Calculated properties

DD-PBE0 on HSE06 geometries predicts that C on Si's site next to P on Si's site in 4H-SiC (P63mc) (4H polytype, charge 0, spin 1/2, on the quasi-cubic site of Si and the quasi-cubic site of Si, about C1 symmetry, nucleus: C with 1 P at 1.71 Å and 2 Si at 1.82 to 1.83 Å, 2.64 Å from the atom with the most spin) (remark: this charge is never the stable one) has an isotropic ¹³C hyperfine coupling constant of 42.2 MHz, a ¹³C anisotropic hyperfine parameter b (A∥ = a + 2b) of 3.57 MHz and a net spin within the atom's Voronoi cell of 0.041 electrons. r²SCAN on HSE06 geometries gives a complex of a carbon interstitial and boron on a lattice site in diamond (C) (charge 0, spin 1/2, about Cs symmetry, nucleus: C with 4 C at 1.49 to 1.56 Å, 2.13 Å from the atom with the most spin, mean of 2 alike) (remark: in a test radical the isotropic part was over 25% off the all-electron value) an isotropic ¹³C hyperfine coupling constant of 50.4 MHz and a ¹³C anisotropic hyperfine parameter b (A∥ = a + 2b) of 4.29 MHz.